DFT results

| formula | space group | method | remark | formation energy [eV per atom] |
|---|---|---|---|---|
| trigonal lithium tin fluoride Li₂SnF₆ | P3̄1m | HSE06 | doubtful: it includes the strain energy of another functional's geometry | -2.9 |